First-principles data

According to r2SCAN meta-GGA, CoPTa4 in I422, no. 97 has a heat of formation of -0.59 eV atom⁻¹.
According to PET-OMat-S (machine-learned potential), NaSbZn in P63mc, no. 186 has a heat of formation of -0.30 eV atom⁻¹.
At the r2SCAN meta-GGA level, Al5Ir4Rh in P4/m, no. 83 shows a heat of formation of -1.07 eV atom⁻¹.
At the PET-MAD-S 1.6 (machine-learned potential) level, ordered GaAs0.25Sb0.75 in Amm2, no. 38 shows a heat of formation of -0.27 eV atom⁻¹.
According to r2SCAN meta-GGA, AgAl6Ba2Cu in R-3m, no. 166 has a heat of formation of -0.17 eV atom⁻¹.
According to MACE-MPA-0 (machine-learned potential), CuZn4 in I4/mmm, no. 139 has a heat of formation of -0.03 eV atom⁻¹.
According to MS2, SrCa2Zr3N6 in C2/m (remark: doubtful: it includes the strain energy of another functional's geometry) has a heat of formation of -1.55 eV atom⁻¹.
At the r²SCAN+D3(BJ) level, HgLi4N2 in R-3m, no. 166 shows a heat of formation of -0.37 eV atom⁻¹.
According to HSE06 hybrid DFT, AsRb3Se4 in I-43m, no. 217 has a heat of formation of -0.90 eV atom⁻¹.
According to AM05, ZnNiSb2 in P-3m1 has a heat of formation of -0.16 eV atom⁻¹.
At the GGA-PBEsol level, AsNbPTa in Cm, no. 8 shows a heat of formation of -0.87 eV atom⁻¹.
According to HSE06+D3(BJ), AgF4Rh in Cmmm, no. 65 has a heat of formation of -1.46 eV atom⁻¹.